Task: estimate the BEEF-vdW result for CaTaIr (100) [P4/nmm] (film thickness 8.9 Å).
Answer: vacuum work function 3.78 eV

Task: estimate the hybrid DFT (HSE06) result for Ca substituting for Sr in SrZrPI [R3m] (1 in 7) (remark: doubtful: the average over energy may be far from the value at the Fermi level itself, and can even change the other way).
Answer: electronic density of states near the Fermi level (within about 0.4 eV) 0.431 states/eV per atom

Task: estimate the BEEF-vdW result for Sn5CdSe6 [C2/m] (remark: doubtful: it includes the strain energy of another functional's geometry).
Answer: heat of formation -0.44 eV atom⁻¹

Task: estimate the DFT (r2SCAN) result for In3Al2PN3As [Pm].
Answer: heat of formation -0.34 eV atom⁻¹

Task: estimate the vdW-DF-C09 result for Sc3Ru2Cu (110) [P4/mmm] (film thickness 9.1 Å).
Answer: vacuum work function 3.65 eV

Task: estimate the rVV10 result for Bi5SbS3Te6 [Cm].
Answer: V/N 33.0 Å3/atom

Task: estimate the SevenNet-0+D3(BJ) (machine-learned potential) result for La2Ti2SiO9 [C2/m].
Answer: heat of formation -3.34 eV atom⁻¹

Q: What does rev-vdW-DF2 give for SrGaAlS4 [P4/nbm]?
A: The average electron effective mass is 0.37 m_e.

Q: What does MACE-MPA-0 (machine-learned potential) give for In_Al in Y2Cu4AlGe3 [P-4m2] (1 of 4 replaced)?
A: The ΔE_sub is 0.67 eV.

Task: estimate the DFT (r2SCAN) result for BaNiGa3 [I4mm].
Answer: heat of formation -0.39 eV atom⁻¹

Task: estimate the r2SCAN+D3(BJ)-ATM result for Hg_Bi in Bi2Si3O9 [P63/m] (1 of 4 replaced).
Answer: total magnetic moment per cell 1 Bohr magnetons and highest spin moment of any atom 0.149 Bohr magnetons

Task: estimate the BEEF-vdW result for the (001) surface of MgAu6Zn5 [Immm] (6.6 Å film).
Answer: electronic density of states near the Fermi level (within about 0.2 eV) 0.403 states/eV per atom

Task: estimate the OFR2 result for As_O (3-fold site) in M-yttrium tantalate [C2/c] (1 of 16 replaced) (remark: doubtful: differences from other cells or methods may come from unequal k-meshes, smearings or other settings).
Answer: highest spin moment of any atom 0.238 Bohr magnetons

Task: estimate the PBEsol+SOC result for a (111) film of Rb2ZrBr6 (about 12 Å thick (on the ordered crystal's own axes), with K for the outermost Rb).
Answer: ionization energy 6.36 eV

Task: estimate the DFT (LDA) result for CrRu5Si4 (101) [P4/mmm] (film thickness 8.5 Å) (remark: not the ground state).
Answer: electronic density of states near the Fermi level (within about 0.2 eV) 0.731 states/eV per atom and highest spin moment of any atom 2.135 Bohr magnetons

Q: What does MS1 give for CeIrSb [Pnma]?
A: The calculated energy gap between occupied and unoccupied states is 0.000 eV.